First-principles data

At the isotropic Eliashberg theory in r²SCAN level, ZrCu4Ag (space group F-43m) shows a superconducting critical temperature Tc from the isotropic Eliashberg equations of 1.2 K.
According to isotropic Eliashberg theory in r²SCAN, YZrN2 (space group R-3m) has a superconducting critical temperature Tc from the isotropic Eliashberg equations of 1.8 K.
According to isotropic Eliashberg theory in PBEsol, Ba2AuIn5 (space group Amm2, orthorhombic) has a superconducting critical temperature Tc from the isotropic Eliashberg equations of 0.4 K.
At the isotropic Eliashberg theory in r²SCAN level, YAu6Si2 (space group P4/mmm, tetragonal) shows a superconducting critical temperature Tc from the isotropic Eliashberg equations of 0.8 K.
According to isotropic Eliashberg theory in PBEsol, Sc4Ni2InSi4 (space group C2/m, monoclinic) has a superconducting critical temperature Tc from the isotropic Eliashberg equations of 0.0 K.
At the isotropic Eliashberg theory in r²SCAN level, TiCu5 (space group P-62m, hexagonal) (spin-orbit: if heavy) shows a superconducting critical temperature Tc from the isotropic Eliashberg equations of 0.3 K.
According to isotropic Eliashberg theory in r²SCAN, Y2MgGa2 (space group P4/mbm, tetragonal) has a superconducting critical temperature Tc from the isotropic Eliashberg equations of 0.2 K.
According to isotropic Eliashberg theory in PBEsol, Ti4CN3 (space group R-3m) has a superconducting critical temperature Tc from the isotropic Eliashberg equations of 4.1 K.